Simulation summary

With LAK on r2SCAN geometries, we obtain for an O atom (bonded to 1 In, 2 Ga and 1 Zn; 2.64 Å from the defect) at interstitial H (charge -1; as H on metal; nearest metals In at 1.8 Å, Ga at 1.9 Å, Ga at 2.3 Å, In at 2.6 Å and Ga at 3.7 Å) in non-crystalline In–Ga–Zn oxide with [In]:[Ga]:[Zn] = 3:2:1 (remark: such values missed their lab check; a learned potential made the glass; usually not the lowest form at this charge; includes a lasting rearrangement of the glass; the sign means little, as η is near 1) an electric quadrupole coupling constant C_Q of the O-17 nucleus of 3.00 MHz.

With LAK on r2SCAN geometries, we obtain for an O atom (bonded to 2 In and 2 Zn at 1.96 to 2.26 Å) in amorphous In-Ga-Zn oxide (In:Ga:Zn = 2:1:2) (defect-free, quenched sample 5) (remark: such values missed their lab check; a learned potential made the glass) an electric quadrupole coupling constant C_Q of the O-17 nucleus of -2.85 MHz.

With LAK on r2SCAN geometries, we obtain for an O atom (of a hydroxyl; neighbours Ga at 1.94 Å (which has 5 O), In at 2.31 Å (6 O); H at 0.968 Å; 0.97 Å from the defect) at interstitial H (charge +1; as a hydroxyl; nearest metals Ga at 2.4 Å, Ga at 2.6 Å, In at 2.8 Å, In at 3.1 Å and Zn at 3.3 Å) in amorphous InGaZnO4 of low density (5.24 g/cm³) (remark: such values missed their lab check; a learned potential made the glass; includes a lasting rearrangement of the glass) an electric quadrupole coupling constant C_Q of the O-17 nucleus of -7.02 MHz and a η (EFG) of 0.77.

Calculations on an O atom (bonded to 1 In and 2 Ga at 1.83 to 2.04 Å) in amorphous In-Ga-Zn oxide (In:Ga:Zn = 2:3:1) (defect-free, quenched sample 6) with LAK on r2SCAN geometries (remark: such values missed their lab check; a learned potential made the glass) yield an electric quadrupole coupling constant C_Q of the O-17 nucleus of 4.18 MHz.